The (110) surface of Pd2B (Pnnm) (3.5 Å film) was studied in r2SCAN, where its density of states within about 0.2 eV of the Fermi level equals 0.445 states/eV per atom. Within HISS, the (110) surface plane of AlFe2 (I41/amd, No. 141) (6.3 Å film) is found to have a density of states within about 0.2 eV of the Fermi level of 0.235 states/eV per atom, a spin polarisation near the Fermi level of 15.10 % and a largest spin moment on one atom of 3.220 μB. The (0001) surface plane of AuBi2Pd3Sb6 (R-3, No. 148) (7.4 Å film) was studied in r2SCAN (remark: doubtful), where its density of states within about 0.2 eV of the Fermi level equals 0.271 states/eV per atom. Within PBEsol, MoNbPt4 (Pmmm, No. 47) is found to have a density of states within about 0.2 eV of the Fermi level of 0.583 states/eV per atom. Within HSE06, the (001) surface plane of Pd4Ti (I4/m, No. 87) (7.7 Å film) is found to have a density of states within about 0.2 eV of the Fermi level of 0.485 states/eV per atom. Within LDA, the (110) surface plane of AgZr4 (I4/m, No. 87) (5.0 Å film) is found to have a density of states within about 0.2 eV of the Fermi level of 1.567 states/eV per atom. The (001) surface plane of Au2Cu (I4/mmm, No. 139) (21.9 Å film) was studied in v2-sregTM, where its density of states within about 0.2 eV of the Fermi level equals 0.262 states/eV per atom. The (110) surface of Pt5Ag (P4/mmm) (9.8 Å film) was studied in r2SCAN, where its density of states within about 0.2 eV of the Fermi level equals 1.363 states/eV per atom. Within HSE12, the (110) surface plane of AuNiPd2 (P4/mmm, No. 123) (3.9 Å film) (remark: doubtful: the cells may be in different spin or electronic states, so their differences needn't come from the stated change) is found to have a density of states within about 0.2 eV of the Fermi level of 0.265 states/eV per atom and a spin polarisation near the Fermi level of -3.07 %. Within HSE06, the (101) surface of Ti2Co2Pd (P4/mbm) (9.3 Å film) is found to have a density of states within about 0.2 eV of the Fermi level of 0.545 states/eV per atom. Within PBEsol, the (110) surface plane of Co4Cr (I4/m, No. 87) (3.9 Å film) (remark: doubtful) is found to have a density of states within about 0.2 eV of the Fermi level of 1.503 states/eV per atom, a spin polarisation near the Fermi level of -39.66 % and a largest spin moment on one atom of 1.593 μB. The (110) surface plane of C5HfTi4 (C2/m, No. 12) (8.8 Å film) was studied in rev-vdW-DF2, where its density of states within about 0.2 eV of the Fermi level equals 0.228 states/eV per atom. Within HSE06, the (010) surface plane of Al2CoNi2Ti (Cmmm, No. 65) (12.4 Å film) is found to have a density of states within about 0.2 eV of the Fermi level of 0.286 states/eV per atom. Within PBEsol, the (110) surface plane of CrMoV2 (P4/mmm, No. 123) (8.4 Å film) is found to have a density of states within about 0.2 eV of the Fermi level of 1.029 states/eV per atom. Within r2SCAN, the (010) surface plane of Mg2Pd3Zn4 (C2/m, No. 12) (3.9 Å film) is found to have a density of states within about 0.2 eV of the Fermi level of 0.380 states/eV per atom. The (100) surface plane of AgAu3 (I4/mmm, No. 139) (6.1 Å film) was studied in mBEEF, where its density of states within about 0.2 eV of the Fermi level equals 0.251 states/eV per atom. A free-standing 2D crystal of Te5Ti (Cmcm, No. 63) (2 layers) was studied in r2SCAN+D3(BJ), where its density of states within about 0.2 eV of the Fermi level equals 0.116 states/eV per atom. Within HSE06, the (100) surface plane of Ga3V (I4/mmm, No. 139) (5.5 Å film) (remark: doubtful: the cell may not be fully relaxed) is found to have a density of states within about 0.2 eV of the Fermi level of 0.356 states/eV per atom, a spin polarisation near the Fermi level of -48.57 % and a largest spin moment on one atom of 2.203 μB. The (0001) surface plane of Ir (R-3m, No. 166) (13.3 Å film) was studied in HISS, where its density of states within about 0.2 eV of the Fermi level equals 0.716 states/eV per atom. Within PBEsol, the (100) surface plane of La5NS4 (R-3m, No. 166) (13.6 Å film) is found to have a density of states within about 0.2 eV of the Fermi level of 0.554 states/eV per atom. Within LDA, La2AlSi (Amm2) is found to have a density of states within about 0.2 eV of the Fermi level of 0.950 states/eV per atom and a mean Fermi velocity of 2.596 10⁵ m/s. The (10-10) surface plane of GeZr2 (P-62m, No. 189) (19.2 Å film) was studied in r2SCAN, where its density of states within about 0.2 eV of the Fermi level equals 0.723 states/eV per atom. The (010) surface plane of Au2Pd5Zn2 (C2/m, No. 12) (6.0 Å film) was studied in PBEsol, where its density of states within about 0.2 eV of the Fermi level equals 0.692 states/eV per atom. A (001) film of ScPdGa (about 8 Å thick) was studied in LDA, where its density of states within about 0.2 eV of the Fermi level equals 0.786 states/eV per atom. RhPt4 (R-3m) was studied in r2SCAN+SOC, where its density of states within about 0.2 eV of the Fermi level equals 1.636 states/eV per atom. NNb2Zr (P4/nmm, No. 129) was studied in r2SCAN+SOC, where its density of states within about 0.2 eV of the Fermi level equals 0.674 states/eV per atom. The (001) surface of ZrFe4Si2 (P42/mnm) (9.2 Å film) was studied in HSE06, where its density of states within about 0.2 eV of the Fermi level equals 0.351 states/eV per atom, its spin polarisation near the Fermi level equals -31.65 % and its largest spin moment on one atom equals 3.116 μB. Within PBEsol, a (0001)-oriented film of Ir2Sc4Si (about 15 Å thick (on the ordered crystal's own axes), with Ti for the outermost Sc) is found to have a density of states within about 0.2 eV of the Fermi level of 0.726 states/eV per atom, a spin polarisation near the Fermi level of 0.22 % and a largest spin moment on one atom of 0.334 μB. The (001) surface plane of NiPtSi (P4/nmm, No. 129) (12.0 Å film) was studied in HSE06, where its density of states within about 0.2 eV of the Fermi level equals 0.166 states/eV per atom. The (010) surface plane of AlRu3Sc2 (Cmmm, No. 65) (19.7 Å film) was studied in r2SCAN, where its density of states within about 0.2 eV of the Fermi level equals 0.849 states/eV per atom. Within HISS, the (001) surface of rock-salt ThN (Fm-3m) (15.4 Å film) is found to have a density of states within about 0.2 eV of the Fermi level of 0.351 states/eV per atom. CoPt2Ni (I4/mmm) was studied in LDA, where its density of states within about 0.2 eV of the Fermi level equals 1.418 states/eV per atom, its mean Fermi velocity equals 2.822 10⁵ m/s, its spin polarisation near the Fermi level equals -45.53 % and its largest spin moment on one atom equals 1.821 μB.